| formula | space group | functional | remark | result |
|---|---|---|---|---|
| Ba2ZnAsN | P21/m | r²SCAN + spin-orbit coupling | The undoped crystal's own electrons and holes change the coefficient by 10 μV/K or more up to 10¹⁸ per cm³ at 900 K, and the second set's often at heavier doping and lower temperature too. Those values hang on the gap, and on giving electrons and holes the same relaxation time. r2SCAN usually makes a gap too narrow. HSE06 gives these bands a gap of 1.31 eV | intrinsic carrier concentration at 600 K 2.6e+16 cm^-3; intrinsic carrier concentration at 900 K 8.1e+17 cm^-3 |
| Sr2YFe2AlO7 | Ima2 | r²SCAN+U | - | formation energy from the elements -2.81 eV/atom |
| tantalum hemicarbide | Pnma | r2SCAN | - | Ta root mean square displacement (1D RMSD) at 298 K 0.047 angstrom; C root mean square displacement (1D RMSD) at 298 K 0.057 angstrom |
| InB3O6 | C2 | HSE06 | - | ε_∞ 2.58; index of refraction 1.61; birefringence δ 0.104; below-gap reflectance 0.054; electronic polarizability 9.87 Å³ per formula unit |